Computed values

crystal & symmetry & system & theory & remark & result \\
\hline
diamond cubic Si & Fd-3m & As on Si's site next to interstitial C, charge -1, Cs symmetry, local vibrational mode: the highest of 2 & HSE06 at r²SCAN's lattice & - & harmonic frequency calculated in the 64-atom host supercell with one k-point 995 1/cm \\
a-SiO$_2$ with a surface OH coverage of 4.1 per nm² & - & reaction O-[C3H9Si]* + Ru(acac)2(CO)2 → O-Ru(acac)(CO)2* + [C3H9Si]acac (Ru(acac)2(CO)2 = bis(acetylacetonato)dicarbonylruthenium) at a full inhibitor layer of (dimethylamino)trimethylsilane (bound by SiMe3(NMe2) + H* → SiC3H9* + C2H7N; 2.8 per nm²), less one molecule per cell,, 1.45 nm² cell & optB88-vdW//r²SCAN+rVV10 & not checked against measurements; a higher saddle may lie on the way; crowded by its periodic images; one patch of a glass that a learned potential made; the slab has a lower form & energy barrier with respect to the adsorbed state 3.00 eV \\
Ta-substituted IrAl(110) (one Al replaced in the terminating Al/Ir plane) & - & - & r²SCAN+rVV10 on rescaled rev-vdW-DF2 geometries & the same calculation in rev-vdW-DF2 missed its lab check on pure metals & ΔE$_{sub}$ (Ta from Ta(s), Al to Al(s)) 0.77 eV; segregation energy relative to the equivalent site 4.4 Å below the surface (negative if this site is favored) -0.71 eV \\
HfO$_2$ in the polar orthorhombic Pca2_1 structure doped with Sn at 6.25% of cation sites and containing uncompensated O vacancies at 3.12% of O sites & - & stress-free, one quasi-random Hf30Sn2O62 cell & PBEsol & not checked against measurements & mean strain-clamped static permittivity, electronic plus ionic 23.4; one third of the trace of the optical dielectric tensor 5.35; static dielectric tensor component ε$_{11}$ at fixed strain, with 1 along the long axis a 21.3; ε$_{22}$^S (static) 25.0; polar-axis (c) static dielectric constant, strain-clamped 23.9 \\
the gas-phase ion-pair formation e⁻ + HfBr(NMe2) → Hf(NMe2)⁺ + Br⁻ + e⁻ & - & - & ωB97M-V//ωB97X-D3(BJ) & not checked against measurements; the spin-orbit correction may lower a closed shell slightly too much & thermodynamic threshold energy at 0 K 7.12 eV \\
reaction N2H4* → 2 NH2* on Ru(0001) precovered with 1.3 (EtCp) per nm² & - & 1.59 nm² cell & rev-vdW-DF2 & not checked against measurements & energy change of the surface reaction, each species adsorbed on its own -1.70 eV \\
oxygen vacancy in low-density amorphous InGaZnO$_4$ (5.53 g/cm³) & - & Fermi level at the conduction band minimum, against ½O2 & DD-PBE0 & a learned potential made the glass; not checked against measurements & spread (σ) between samples of the lowest formation energy plus long-range migration barrier, charge +2 0.12 eV \\
SnO$_2$ (tetragonal, P42/mnm) with 6.25% Ce occupancy of the Sn site (1.7×10²¹ cm⁻³) & - & periodic array of neutral dopants, at the undoped r2SCAN lattice, no spin-orbit coupling & LAK on r²SCAN geometries & not checked against measurements & calculated mean energy of the Ce f level in the gap (above the valence band edge) 2.51 eV; calculated bottom of the Ce f level in the gap (above the valence band edge) 2.51 eV; calculated top of the Ce f level in the gap (above the valence band edge) 2.51 eV; filling of the Ce f level in the gap 0.0 %; share on Ce of the Ce f level in the gap 99 % \\
gas-phase dissociative ionization e⁻ + SiI(NMe2)3 → SiI(NMe2)2⁺ + NMe2 + 2 e⁻ & - & - & ωB97M-V//ωB97X-D3(BJ) & not checked against measurements & thermodynamic threshold energy at 0 K 9.85 eV \\
CsCl-type NiAl Σ3 (112)[1-10] symmetric tilt boundary with P replacing Ni & - & 1.24 solute atoms per nm² & r²SCAN + Landauer transport & this method missed its lab check on pure metals' clean boundaries; may not be converged & solute-induced increase in specific grain boundary resistance 0.186 fΩ m²; areal resistance 0.477 fΩ m²; mean reflection coefficient for electrons 33.3 %; area-normalised Landauer conductance, G/A 0.6983 ×10¹⁵ S/m² \\
isolated In⁰–Bi⁰ atom pair & - & lowest electronic state found, relative to the separate atoms & scalar-relativistic PBE0 & not checked against measurements; lacks spin-orbit coupling, which matters here & potential energy of interaction with the atoms 2 Å apart 3.927 eV; potential energy of interaction with the atoms 2.2 Å apart 0.952 eV; potential energy of interaction with the atoms 2.4 Å apart -0.638 eV; potential energy of interaction with the atoms 2.6 Å apart -1.244 eV \\
the gas-phase dissociative ionization e⁻ + Te(tBu)2 → Te(tBu) + tBu⁺ + 2 e⁻ & - & - & B2GP-PLYP-D3(BJ)//ωB97X-D3(BJ) & not checked against measurements & thermodynamic threshold energy at 0 K 8.64 eV \\
180-degree domain wall lying in (010) in ferroelectric Pca21 HfO$_2$ & - & with the tetragonal pattern kept and the polar layers shifted by half a cell, strained across the polar axis by -3% along a and 0% along b & HSE06 on r²SCAN+rVV10 geometries & not checked against measurements & E$_{DW}$ 349.1 mJ/m²; barrier for the whole wall to move one step, with oxygen staying in its cation tetrahedron 94.9 mJ/m² \\
Ti2AlN & P63/mmc & Co migration by the vacancy mechanism, on Al's site, paired with a vacancy of Al & optB86b-vdW on r²SCAN geometries & not checked against measurements & impurity–vacancy binding energy (positive if attractive) -0.05 eV \\
the reaction chain-C6* → CCCC* + C2* on Mo(321) & - & chain-C6: a chain of bare carbon atoms & harmonic transition-state theory on optB88-vdW//rev-vdW-DF2 & the same calculation in rev-vdW-DF2 missed its lab check on barriers; further bonds break past the saddle & log10 of the forward rate constant in s⁻¹ at 200 °C 8.3; log10 of the forward rate constant in s⁻¹ at 300 °C 9.2; log10 of the forward rate constant in s⁻¹ at 400 °C 9.8; log10 k$_b$ (s⁻¹ per site, unit coverages) at 300 °C 2.9 \\
an extra Ag atom in amorphous Ti47N33O20 & - & relaxed from the largest voids, mean over sites & PBEsol on r²SCAN geometries & not checked against measurements; a learned potential made the glass & solution energy relative to bulk Ag 2.23 eV \\
amorphous MgAl$_2$O$_4$ network & - & reaction Mg-O + H2O → Mg-OH + H-O of one molecule with one Mg-O bond, at one 2.2 Å bond picked as typical, with the attacked Mg bonded to 5 O, and the leaving O to 2 Al and 2 Mg at angles of 90°, 95° and 106° to the bond, at the transition state & r²SCAN+rVV10 & a learned potential made the glass; other bonds change too & imaginary frequency (rest of the glass fixed) 250 1/cm; distance between the attacked Mg and the leaving O 3.16 Å; Mg(attacked)–O(molecule) distance 2.60 Å; O–H distance (O from the molecule, H the transferred atom) 0.99 Å; distance between the leaving O and the transferred H 1.96 Å \\
adsorbed CF$_3$COOH on bare Rh(111) & - & coverage 1.01 per nm², intact & r²SCAN+rVV10 & - & net charge of the adsorbed species by Bader partitioning -0.64 e; ΔΦ 0.13 eV \\
S substituting for Si at the Σ3 (112)[1-10] symmetric tilt grain boundary in fluorite CoSi2 & - & 2.89 solute atoms per nm² & r2SCAN & the solute changed the boundary's structure & minimum S–Co separation 2.22 Å; minimum S–Si separation 2.35 Å; QTAIM (Bader) atomic charge of the S solute -0.86 e; Δδ$_n$ (normal expansion, relative to clean GB) 0.03 Å \\
polar orthorhombic (Pca21) Hf$_{0.5}$Zr$_{0.5}$O$_2$ with Sc on 6.25% of the cation sites and compensating vacancies on 1.56% of the O sites & - & (111) film at +3% biaxial strain, one quasi-random Hf15Zr15Sc2O63 cell, single domain, axis 1 the long one and 3 along the polarization as counted from fluorite & r²SCAN+rVV10 & - & clamped-ion piezoelectric stress constant e33 0.55 C/m²; internal-strain contribution to the piezoelectric constant e33 -2.28 C/m²; unrelaxed-ion elastic constant C33 417 GPa \\
TiSi & Pnma & substrate-free layer, 1.3 nm thick, parallel to the (100) plane, 16 atomic layers, both faces Ti-terminated and cut 0.86 Å above the next Si layer, 300 K, current along [010] & RPBE on rescaled r²SCAN geometries & not checked against measurements; very sensitive to the Fermi level & width-normalized ballistic conductance 2.54 G₀/nm; area-normalized ballistic conductance 0.149 ×10¹⁵ S/m²; (G$_{bal}$/A)/(G$_{bal}$/A)_bulk 0.593; CRTA conductivity divided by the bulk value at identical τ 0.308 \\
a-In–Ga–Zn–O with cation ratio In:Ga:Zn = 1:3:2 & - & H atom (of a hydroxyl; nearest O at 0.973 and 2.19 Å; its O has Ga at 1.86 Å (which has 4 O), In at 2.13 Å (5 O)) at interstitial H (charge +1; as a hydroxyl; nearest metals Ga at 2.3 Å, Zn at 2.7 Å, In at 2.7 Å, Ga at 2.9 Å and In at 2.9 Å) & HSE06 on r²SCAN geometries & such values missed their lab check, which had only other elements; a learned potential made the glass & nuclear quadrupole coupling constant C_Q of ²H 0.273 MHz; η$_Q$ 0.07 \\
Si$_{27}$C$_{18}$O$_{45}$H$_{54}$ model of porous organosilicate glass (SiCOH) with two methyls for every three silicon atoms & - & one N2 molecule, at one cell's lowest site, centred 2.84 Å from the nearest atom of the undisturbed glass, closest contact N to H 2.73 Å & r²SCAN+rVV10 & not checked against measurements; the glass is a bond-switching model & dissolution energy (referenced to the free gas, negative if favorable) -0.20 eV; zero-point vibrational energy (ZPVE) correction to the solution energy 0.02 eV \\
isolated Rh⁰–Tl⁰ atom pair & - & lowest electronic state found, relative to the separate atoms & scalar-relativistic CCSD(T) & not checked against measurements; lacks spin-orbit coupling, which matters here & potential energy of interaction with the atoms 1.1 Å apart 194.0 eV; potential energy of interaction with the atoms 1.2 Å apart 126.7 eV; potential energy of interaction with the atoms 1.3 Å apart 82.62 eV; potential energy of interaction with the atoms 1.4 Å apart 53.53 eV; potential energy of interaction with the atoms 1.5 Å apart 34.08 eV; potential energy of interaction with the atoms 1.6 Å apart 21.17 eV \\